Calculated properties

GGA-PBEsol run on InMn2CrN [Cmmm], neutral Mn antisite on the Cr site, 30-atom host supercell (remark: doubtful) finished: mean outward shift of the defect site's first shell of neighbours = -0.003 Å, largest shift of a host atom = 0.025 Å
r2SCAN meta-GGA run on chalcopyrite ZnGeSb2 [I-42d], neutral Sb vacancy, 32-atom cell finished: mean outward shift of the defect site's first shell of neighbours = 0.009 Å, largest shift of a host atom = 0.471 Å
r2SCAN meta-GGA run on Pd3Zr [I4/mmm], neutral Pd-site vacancy (site 2 of 2), 32-atom host supercell finished: mean outward shift of the defect site's first shell of neighbours = -0.036 Å, largest shift of a host atom = 0.046 Å
r2SCAN meta-GGA run on YMg4Ca5 [P4/mmm], neutral Y-site vacancy, 40-atom host supercell finished: mean outward shift of the defect site's first shell of neighbours = -0.060 Å, largest shift of a host atom = 0.610 Å
r2SCAN meta-GGA run on Zn3Cd3S4Se2 [P-4m2], neutral S-site vacancy (site 2 of 2), 24-atom host supercell finished: mean outward shift of the defect site's first shell of neighbours = -0.212 Å, largest shift of a host atom = 0.762 Å
r2SCAN meta-GGA run on Mn2CrSbO6 [P2_1/c], neutral O-site vacancy (site 2 of 3), 40-atom host supercell (remark: not the ground state) finished: mean outward shift of the defect site's first shell of neighbours = -0.014 Å, largest shift of a host atom = 0.262 Å
r2SCAN meta-GGA run on Ni3Co8Fe [P-31m], neutral Co antisite on the Ni site (site 2 of 2), 36-atom host supercell finished: mean outward shift of the defect site's first shell of neighbours = -0.004 Å, largest shift of a host atom = 0.006 Å
r2SCAN meta-GGA run on In2La4O [I4/mmm], neutral O-site vacancy, 35-atom host supercell finished: mean outward shift of the defect site's first shell of neighbours = -0.116 Å, largest shift of a host atom = 0.185 Å
r2SCAN meta-GGA run on Ti3Nb3Si4 [Amm2], neutral Ti vacancy (6-fold site), 30-atom cell finished: mean outward shift of the defect site's first shell of neighbours = -0.105 Å, largest shift of a host atom = 0.176 Å
r2SCAN meta-GGA run on Al2NiPd3Zr2 [P3m1], neutral Al-site vacancy (next to 3 Ni and 3 Pd), 32-atom host supercell finished: mean outward shift of the defect site's first shell of neighbours = 0.000 Å, largest shift of a host atom = 0.053 Å
r2SCAN meta-GGA run on In3NAsSb [Cm], neutral In-site vacancy (site 1 of 3), 36-atom host supercell (remark: doubtful: the result may have an error that comes from the set-up or the analysis) finished: mean outward shift of the defect site's first shell of neighbours = -0.140 Å
r2SCAN meta-GGA run on AlW6Ta [P4/mmm], neutral W antisite on the Ta site, 32-atom host supercell finished: mean outward shift of the defect site's first shell of neighbours = -0.019 Å, largest shift of a host atom = 0.019 Å
r2SCAN meta-GGA run on SiGe [P1], neutral Si-site vacancy (site 4 of 7), 28-atom host supercell finished: mean outward shift of the defect site's first shell of neighbours = -0.174 Å, largest shift of a host atom = 0.260 Å
r2SCAN meta-GGA run on cubic RuSe2, neutral Ru antisite on the Se site, 24-atom host supercell finished: mean outward shift of the defect site's first shell of neighbours = -0.044 Å, largest shift of a host atom = 0.057 Å
r2SCAN meta-GGA run on CuAg3Pd12 [P4/mmm], neutral Ag-site vacancy (site 2 of 2), 32-atom host supercell finished: mean outward shift of the defect site's first shell of neighbours = -0.053 Å, largest shift of a host atom = 0.087 Å
r2SCAN meta-GGA run on Ni4FeMn5 [P4/m], neutral Mn antisite on the Ni site, 30-atom host supercell finished: mean outward shift of the defect site's first shell of neighbours = 0.021 Å, largest shift of a host atom = 0.153 Å